Calculated properties

When RhCl(CO)2* → RhCl(CO)* + CO* on NH-precovered Rh(211) (7.5 NH/nm²) (1.07 nm² cell) is calculated with harmonic transition-state theory on r2SCAN+rVV10//rev-vdW-DF2 (remark: the same calculation in rev-vdW-DF2 missed its lab check on clean surfaces' barriers; the layer rearranges into a higher form than its reference, and a lower one may exist; an adsorbed state may be short-lived; the slab's lower magnetic state isn't used; may be too fast, as any rise to the separated fragments isn't counted), the 200 °C forward rate constant, log10(k/s⁻¹) is 11.9, the 300 °C forward rate constant, log10(k/s⁻¹) is 12.1 and the 400 °C forward rate constant, log10(k/s⁻¹) is 12.2.